DFT results

With rev-vdW-DF2, we obtain for Hf(NEtMe)4 adsorbed on bare Co(0001) (molecular adsorption, coverage 0.68 nm⁻²) a shortest interfacial Hf-Co bond, adsorbate Hf to substrate Co of 3.00 angstrom.